First-principles data

| formula | symmetry | case | theory | remark | a_iso(¹¹⁹Sn) [MHz] | axial component b of the tin-119 hyperfine tensor (A∥ = A_iso + 2b) [MHz] |
|---|---|---|---|---|---|---|
| monoclinic HfO2 | P2_1/c | nitrogen-for-oxygen substitution neighboring a tin-for-hafnium substitution, charge +2, spin 1/2, on the O site with 3 Hf at a mean 2.08 Å, about C1 symmetry, nucleus: Sn with 6 O at 2.01 to 2.21 Å, part of the defect, 3.15 Å from the atom with the most spin | PBEsol on HSE06 geometries | the isotropic part lacks core polarization | 0.84 | -0.82 |
| rutile SnO2 | - | copper-for-tin substitution, charge 0, spin 3/2, about C2v symmetry, nucleus: Sn with 6 O at 2.05 to 2.08 Å, 3.69 Å from the atom with the most spin, mean of 4 alike | DFT-HSE06 | the ground state is unsure; the isotropic part lacks core polarization | 17.0 | -1.61 |
| bixbyite In2O3 | Ia-3 | nitrogen-for-oxygen substitution neighboring a tin-for-indium substitution, charge +1, spin 1/2, on the In site with 6 O at a mean 2.18 Å, about C1 symmetry, nucleus: Sn with 5 O at 2.07 to 2.11 Å and 1 N at 2.12 Å, part of the defect, 2.12 Å from the atom with the most spin | DD-PBE0 on HSE06 geometries | the isotropic part lacks core polarization | 342 | 7.98 |
| zincblende Si0.5Ge0.5 | - | tin-for-germanium substitution neighboring a silicon vacancy, an ordered alloy, charge +1, spin 1/2, about Cs symmetry, nucleus: Sn with 3 Si at 2.68 to 2.71 Å, part of the defect, 3.21 Å from the atom with the most spin | PBEsol on HSE06 geometries | sensitive to the k-mesh; rough, as it's sensitive to the k-mesh; the isotropic part lacks core polarization | 25.7 | 1.38 |
| zincblende GaAs | - | tin-for-gallium substitution neighboring the hydrogen interstitial, charge +1, spin 1/2, about C3v symmetry, nucleus: Sn with 4 As at 2.60 to 2.95 Å, part of the defect and with the most spin | r2SCAN on HSE06 geometries | this charge is never the stable one; the isotropic part lacks core polarization | -3991 | -273 |
| α-quartz SiO2 | - | tin-for-silicon substitution neighboring the lithium interstitial, charge 0, spin 1/2, about C1 symmetry, nucleus: Sn with 4 O at 1.96 to 2.11 Å, part of the defect and with the most spin | DD-PBE0 on HSE06 geometries | the isotropic part lacks core polarization | -15697 | -235 |